When a surface Ru atom (bonded to H and 9 Ru, and to S of the adsorbate; 0.1 Å above the adsorbate-free surface's top heavy atom; one of 2 alike) beside reacted H2S (split into S (on Ru) and 2 × H (on Ru)) on uncovered (0001) face of ruthenium (coverage 0.99 × 10¹⁴ cm⁻²) is calculated with PBEsol ΔSCF on r2SCAN+rVV10 geometries (remark: other products may be lower), the Ru 3d5/2 core-electron binding energy (CEBE) from E_F on a scale anchored to one measured line is 279.79 eV and the binding energy offset of the ruthenium 3d5/2 photoemission peak from the substrate's own peak is -0.20 eV.
We ran PBEsol ΔSCF on r2SCAN+rVV10 geometries on a surface Ru atom (bonded to H, 6 Al and 4 Ru; level with the adsorbate-free surface's top heavy atom; one of 2 alike) beside reacted GeH4 (split into GeH2 (on Ru) and 2 × H (on Ru)) on bare (110) face of RuAl (coverage 1.00 × 10¹⁴ cm⁻²) (remark: its lab check passed, but had no case like this; its calibration, in a metal, may not carry over; other products may be lower) and found that its Ru 3d5/2 core-electron binding energy (CEBE) from E_F on a scale anchored to one measured line is 278.66 eV.